Calculated properties

TM predicts that tetragonal Ge2NbW2Zr (P4mm, #99) has a density of states within about 0.2 eV of the Fermi energy of 0.661 states/eV per atom.
OFR2 predicts that cubic GaGePt (F-43m, #216) (in the unit cell of CoGaGe) has a density of states within about 0.2 eV of the Fermi energy of 0.292 states/eV per atom and a mean Fermi speed of 9.847 10⁵ m/s.
HSE12s predicts that W2AlC (P63/mmc) (-2.25% biaxial strain in the (10-10) plane) has a density of states within about 0.2 eV of the Fermi energy of 0.427 states/eV per atom, an E_strain of 19.24 meV atom⁻¹ and a mean biaxial stress (tension positive) of -11.07 GPa.
rVV10+SOC gives tetragonal AsBaMn (P4/nmm, #129) a density of states within about 0.2 eV of the Fermi energy of 0.693 states/eV per atom, a maximum atom-resolved spin moment of 2.006 μB and a maximum absolute local orbital moment of 0.027 μB.
BEEF-vdW predicts that orthorhombic CNNbRu (Amm2, #38) has a density of states within about 0.2 eV of the Fermi energy of 0.512 states/eV per atom.
HSE gives tetragonal Ag2Al2La (I4/mmm, #139) a density of states within about 0.2 eV of the Fermi energy of 0.465 states/eV per atom.
WC predicts that rhombohedral CdMnSe2 (R-3m, #166) has a density of states within about 0.2 eV of the Fermi energy of 0.517 states/eV per atom, a mean Fermi speed of 3.972 10⁵ m/s, a spin polarization near the Fermi level of -27.65 % and a maximum atom-resolved spin moment of 2.484 μB.
rVV10 gives LaZr2Ga2 (I4/mmm) a density of states within about 0.2 eV of the Fermi energy of 1.240 states/eV per atom.